First-principles data

baddeleyite-type hafnia, Sn–O complex (Sn_Hf–Oᵢ), q = +2
functional: DFT (r2SCAN)
remark: such values missed their lab check
initial-state O 1s core-level shift ΔEB with respect to the perfect crystal for the atom at 4.6 Å from the defect centre: 0.63 eV

free pair of neutral cobalt and selenium atoms, lowest-energy electronic state found
functional: scalar-relativistic r²SCAN
energy of the next electron configuration found above the lowest at 0.3 Å separation: 0.57 eV
energy of the next electron configuration found above the lowest at 0.35 Å separation: 0.77 eV
energy of the next electron configuration found above the lowest at 0.4 Å separation: 0.04 eV
energy of the next electron configuration found above the lowest at 0.45 Å separation: 0.07 eV
energy of the next electron configuration found above the lowest at 0.5 Å separation: 0.93 eV
energy of the next electron configuration found above the lowest at 0.9 Å separation: 0.42 eV